First-principles data

According to DFT-r2SCAN, BaAu4Al8Si (P4mm, no. 99) has an interband contribution to ε2 at 0.5 eV of 79, an interband contribution to ε2 at 0.75 eV of 63, an interband contribution to ε2 at 1 eV of 35, an interband contribution to ε2 at 1.25 eV of 20, an interband contribution to ε2 at 1.5 eV of 13 and an interband contribution to ε2 at 2 eV of 9.0.

According to DFT-r2SCAN, Sc4CuZn (P4/mmm, no. 123) has an interband contribution to ε2 at 0.5 eV of 57, an interband contribution to ε2 at 0.75 eV of 39, an interband contribution to ε2 at 1 eV of 31, an interband contribution to ε2 at 1.25 eV of 22, an interband contribution to ε2 at 1.5 eV of 18 and an interband contribution to ε2 at 2 eV of 15.

According to DFT-r2SCAN, Ca2ZrRh4As3 (P-4m2, no. 115) has an interband contribution to ε2 at 3 eV of 14 and an interband contribution to ε2 at 5 eV of 7.7.

According to DFT-r2SCAN, Nb2MoSb (Ama2, no. 40) has an interband contribution to ε2 at 0.5 eV of 50, an interband contribution to ε2 at 0.75 eV of 37, an interband contribution to ε2 at 1 eV of 37, an interband contribution to ε2 at 1.25 eV of 40, an interband contribution to ε2 at 1.5 eV of 38 and an interband contribution to ε2 at 2 eV of 36.

According to r2SCAN+rVV10, RhVSe4 (Cm, no. 8) has an interband contribution to ε2 at 0.5 eV of 16, an interband contribution to ε2 at 0.75 eV of 17, an interband contribution to ε2 at 1 eV of 9.0, an interband contribution to ε2 at 1.25 eV of 9.1, an interband contribution to ε2 at 1.5 eV of 11 and an interband contribution to ε2 at 2 eV of 15.

According to DFT-r2SCAN, Sc2HfTi3N6 (C2/m, no. 12) has an interband contribution to ε2 at 3 eV of 2.8 and an interband contribution to ε2 at 5 eV of 6.2.

According to DFT-r2SCAN, PdZn3Al12 (P4/mmm, no. 123) has an interband contribution to ε2 at 0.5 eV of 234, an interband contribution to ε2 at 0.75 eV of 94, an interband contribution to ε2 at 1 eV of 50, an interband contribution to ε2 at 1.25 eV of 30, an interband contribution to ε2 at 1.5 eV of 23 and an interband contribution to ε2 at 2 eV of 31.

According to DFT-r2SCAN, Zr2AgGa2 (C2/m) has an interband contribution to ε2 at 3 eV of 12 and an interband contribution to ε2 at 5 eV of 10.

At the DFT-r2SCAN level, Mg4Zn3Ga (R-3m, no. 166) shows an interband contribution to ε2 at 0.5 eV of 98, an interband contribution to ε2 at 0.75 eV of 108, an interband contribution to ε2 at 1 eV of 50, an interband contribution to ε2 at 1.25 eV of 23, an interband contribution to ε2 at 1.5 eV of 14 and an interband contribution to ε2 at 2 eV of 6.4.

At the DFT-r2SCAN level, Ba6Ag5Sn (Immm, no. 71) shows an interband contribution to ε2 at 3 eV of 9.0 and an interband contribution to ε2 at 5 eV of 4.5.

At the DFT-r2SCAN level, RhPtIn4 (P4/mmm, no. 123) shows an interband contribution to ε2 at 0.5 eV of 47, an interband contribution to ε2 at 0.75 eV of 31, an interband contribution to ε2 at 1 eV of 23, an interband contribution to ε2 at 1.25 eV of 14, an interband contribution to ε2 at 1.5 eV of 7.5 and an interband contribution to ε2 at 2 eV of 5.9.

According to DFT-r2SCAN, Sr2Rh3PtGe4 (P-4m2, no. 115) has an interband contribution to ε2 at 0.5 eV of 90, an interband contribution to ε2 at 0.75 eV of 53, an interband contribution to ε2 at 1 eV of 41, an interband contribution to ε2 at 1.25 eV of 33, an interband contribution to ε2 at 1.5 eV of 20 and an interband contribution to ε2 at 2 eV of 8.7.

According to DFT-r2SCAN, Co3RuSb8 (P2/m, no. 10) has an interband contribution to ε2 at 3 eV of 29 and an interband contribution to ε2 at 5 eV of 11.

According to DFT-r2SCAN, CaMnN3 (Cmcm) has an interband contribution to ε2 at 3 eV of 8.9 and an interband contribution to ε2 at 5 eV of 3.7.

At the r2SCAN+rVV10 level, AlSnSe2 (I4/mcm, no. 140) shows an interband contribution to ε2 at 3 eV of 5.4 and an interband contribution to ε2 at 5 eV of 7.9.

At the DFT-r2SCAN level, Ra2PdO4 (I4/mmm, no. 139) shows an interband contribution to ε2 at 3 eV of 2.3 and an interband contribution to ε2 at 5 eV of 1.6.